Task: estimate the HISS+SOC result for the (100) surface of In2AlPSb2 (space group I-4m2) (4.4 Å film).
Answer: electron affinity 3.68 eV